First-principles data

Ga2AlBN4 [R3m] was studied in hybrid DFT (HSE06), where its m_e* equals 0.39 m0.
Within vdW-DF3-opt2, K2Pt3Se4 [Fmmm] (remark: doubtful: it relaxed to a cell whose proportions differ from the given one's by over 8%) is found to have a m_e* of 0.50 m0.
Within DFT (LDA), CsRbYInO4 [P2/m] is found to have a m_e* of 0.30 m0.
Within LMBJ, AsCsSr [P4/nmm] is found to have a m_e* of 0.31 m0.
CNaP [Cc] was studied in PBEsol+D3(BJ), where its m_e* equals 0.41 m0.
AlCdLiS3 [Cm] was studied in TASK, where its m_e* equals 0.38 m0.
Within DFT-PBEsol, GeHf5N8 [R-3m] is found to have a m_e* of 0.26 m0.
Within DFT (r2SCAN), Se2SnZn [P6_3mc] is found to have a m_e* of 0.30 m0.